Simulation summary

TiRhIr<sub>2</sub>Al<sub>8</sub> (P4/mmm) by r2SCAN -> ρ<sub>calc</sub> 5.891 g/cc, average distance from each atom to its closest neighbor 2.564 angstrom, a-axis length 6.200 angstrom, length of lattice vector c 5.507 angstrom, mean Ir-site bond distance (CN = 10) 2.592 angstrom